{"compound": "hydroxylated rutile SnO2(110), with 4.7 terminal OH and 4.7 bridging OH per nm²", "system": "Ga atom (in CH4GaO; bonded to O and C, and to 2 O of the surface) of the adsorbed product of the step O-GaMe2* + H2O → O-GaMe(OH)* + CH4 (earlier: GaMe3 binds at O-H and loses Me as CH4), coverage 0.78 per nm²", "method": "r²SCAN ΔSCF on r²SCAN+rVV10 geometries", "remark": "not checked against measurements; the product may have lower forms", "Ga 2p3/2 BE shift vs. Ga with 3 C neighbors in gaseous Me3Ga [eV]": -0.29, "initial state contribution to the Ga 2p3/2 XPS shift relative to Ga bonded to 3 C in GaMe3 vapour [eV]": 0.47, "final-state (screening) contribution to the Ga 2p3/2 core-level shift relative to Ga bonded to 3 C in gaseous GaMe3 [eV]": -0.76}
{"compound": "bare (010) face of beta-Ga₂O₃", "system": "surface Ga atom (bonded to 4 O, and to Cl of the adsorbate; 0.3 Å below the adsorbate-free surface's top heavy atom) beside reacted HfCl4 (split into Cl3Hf (on Ga and O) and Cl (on Ga)), coverage 0.73 per nm²", "method": "r²SCAN ΔSCF on r²SCAN+rVV10 geometries", "remark": "its lab check passed, but had no case like this; the surface is metastable, as it has a lower form; other products may be lower", "Ga 2p3/2 BE shift from the substrate signal [eV]": 0.14, "ΔBE_initial(Ga 2p3/2) vs. substrate peak [eV]": 0.18, "relaxation contribution to the Ga 2p3/2 chemical shift with respect to the substrate peak [eV]": -0.04}
{"compound": "GaN(10-10), with one F on each top Ga and one H on each top N", "system": "surface Ga atom (bonded to 3 N, and to Cl of the adsorbate; 1.6 Å below the adsorbate-free surface's top heavy atom) beside reacted HfCl4 (turned into Cl4FHf (with F from the slab, on F and Ga)), coverage 1.01 per nm²", "method": "PBEsol ΔSCF on r²SCAN+rVV10 geometries", "remark": "its lab check passed, but had no case like this; other products may be lower", "Ga 2p3/2 BE shift from the substrate signal [eV]": 0.41}
{"compound": "GaAs(110) (clean surface)", "system": "surface Ga atom (bonded to 3 As, and to C of the adsorbate; 0.3 Å below the adsorbate-free surface's top heavy atom) beside intact adsorbed Pt(MeCp)Me3, coverage 0.74 per nm²", "method": "HSE06 ΔSCF on r²SCAN+rVV10 geometries", "remark": "its lab check passed, but had no case like this; partly dissociated, with a bond stretched by over 18%", "Ga 2p3/2 BE shift from the substrate signal [eV]": -0.28}